Computed values

At the DFT (r2SCAN) level, the (110) surface of SrScCuSeTe2 in Cmcm (7.9 Å film) shows a specific surface energy of 0.5 J/m².
At the DFT (r2SCAN) level, LaCa4Sr2 (11-20) in P3m1, #156 (9.7 Å film) shows a specific surface energy of 0.5 J/m².